First-principles data

SrPd2Sb2 (space group No. 129), r2SCAN structure
functional: r2SCAN + spin-orbit coupling
ballistic conductance per unit area across the (001) plane: 0.221 ×10¹⁵ S/m²
ballistic conductance per unit area across the (100) plane: 0.436 ×10¹⁵ S/m²
ballistic conductance per unit area across the (110) plane: 0.446 ×10¹⁵ S/m²
ballistic conductance per unit area across the (101) plane: 0.416 ×10¹⁵ S/m²
ballistic conductance per unit area across the (111) plane: 0.432 ×10¹⁵ S/m²

bare Mo(110), ordered monolayer of the carboxylic acid C13H23F3O2 (R-COOH → RCOO* + ½ H2, R = 12,12,12-trifluorododecyl), 4.77 molecules per nm², 1 per cell
functional: rev-vdW-DF2
remark: a carboxylate has bent over, and binds through its carbon too
no. of gauche bonds in tails: 0 per cell
average number of bonds formed with the substrate: 6 per molecule
mean bonding distance between oxygen in the molecule and molybdenum in the surface: 2.17 Å
mean bonding distance between carbon in the molecule and molybdenum in the surface: 2.45 Å

c-elemental silicon, Ta_i defect, net spin 1 μB at charge 0 and 0 μB at charge -1
functional: DFT (r2SCAN)
ΔQ in the one-dimensional configuration coordinate diagram (0/-1): 0.93 amu^½ Å
maximum atomic displacement between charge states 0 and -1: 0.06 Å

gaseous SbO(OH), name: hydroxooxoantimony
functional: PBE0-D3(BJ)//ωB97X-D3(BJ)
remark: not checked against measurements
ionization energy without geometry relaxation: 9.96 eV
adiabatic ionization potential: 9.63 eV
vertical first electron affinity: 1.15 eV
adiabatic electron affinity (AEA): 1.37 eV
VDE (anion): 1.48 eV

reaction Ti(N(CH3)2)2Cl* + AlH3Cl* → TiH(N(CH3)2)2Cl* + AlH2Cl* on Al-terminated γ-TiAl(110)
functional: harmonic transition-state theory on RPBE//rev-vdW-DF2
remark: a bond is so stretched that an adsorbate may be little more than its pieces
200 °C forward rate constant per site at unit coverages, log10(k/s⁻¹): 9.1
300 °C forward rate constant per site at unit coverages, log10(k/s⁻¹): 9.8
400 °C forward rate constant per site at unit coverages, log10(k/s⁻¹): 10.3
log10 of the reverse rate constant in s⁻¹ at 300 °C, per site at unit coverages: 9.6

the gas-phase dissociation PEt⁺ → P⁺ + C2H5
functional: ωB97M-V//ωB97X-D3(BJ)
remark: not checked against measurements
dissociation energy D_0: 4.93 eV

anatase TiO2 with 1 In for Ti and 1 interstitial Li in 8 formula units, lowest arrangement found, stress-free, space group Cm, the ideal anatase cell's axes a ≤ b
functional: r2SCAN+rVV10
remark: not checked against measurements; includes local shifts around the defects
average a-axis polar displacement of titanium atoms: 0.013 Å
average Ti polar off-centering along b: 0.000 Å
mean polar displacement Δ_Ti along c: 0.010 Å

normal Ga-O bond near the interface of a-Al2O3 on a-InGaZnO4, 2.3 Å into the amorphous InGaZnO4 from interface 1, total charge 0, reaction: among the atoms of Ga-O + HF, a step that breaks Ga-O and O-H and forms O-H
functional: hybrid DFT (HSE06)
remark: one path at one site in one model; a more direct path may be much lower; not checked against measurements
ΔE‡ (forward): 0.40 eV
energy of the transition state relative to the final state: 0.64 eV

one Cr atom on a free-standing h-BN sheet, one layer thick, with a 21.8° grain boundary built from 5-7 dislocation cores with B-B bonds, at the transition state for passing through
functional: r2SCAN+rVV10
height relative to the layer mid-plane (negative below): -0.10 Å
Bader effective charge of Cr, positive for electron loss: 0.95 e
μ_Cr (Hirshfeld): 1.99 μB
N↑ − N↓: 2 μB
shortest Cr–N interatomic distance: 1.85 Å
shortest Cr–B interatomic distance: 1.87 Å

amorphous multicomponent oxide with In, Ga and Zn cations in a mole ratio of 1:2:1, Ga atom (bonded to 4 O; 3.31 Å from the defect) at interstitial H (charge -1; as H on metal; nearest metals Ga at 1.5 Å, Ga at 2.7 Å, In at 2.8 Å, Ga at 3.0 Å and Ga at 3.0 Å)
functional: LAK on r2SCAN geometries
remark: such values missed their lab check; a learned potential made the glass; usually not the lowest form at this charge; includes a lasting rearrangement of the glass
⁷¹Ga C_Q: 18.5 MHz

beta-trisilicon tetranitride, (C_N + Al_Si) complex, charge 0, on the N site with 3 Si at 1.73 Å, atom: N with 2 Si at 1.66 to 1.68 Å and 1 Al at 1.82 Å, 1.8 Å from the defect
functional: PBEsol ΔSCF on r2SCAN geometries
remark: such values missed their lab check
N 1s core-level shift relative to the same site in the perfect crystal: -0.94 eV
ΔE_B(N 1s) relative to the perfect-crystal N site average: -0.84 eV

phosphosilicate glass with one P to eight Si (modelled as Si32P4O74), reaction Si-O + H2O → Si-OH + H-O of one molecule with one Si-O bond, at one 1.63 Å bond picked for a low transition state, with the attacked Si bonded to 4 O, and the leaving O to 2 Si at an angle of 126° to the bond
functional: transition-state theory on r2SCAN+rVV10
remark: not checked against measurements; the glass is a bond-switching model; may be several orders of magnitude too high; no tunnelling or back reaction
intrinsic rate constant at 25 °C with the molecule in place at the bond (log10 of the value in s⁻¹): -0.2
log10 of the reaction rate per bond in s⁻¹ at 25 °C, in equilibrium with the gas at 1 bar: -0.4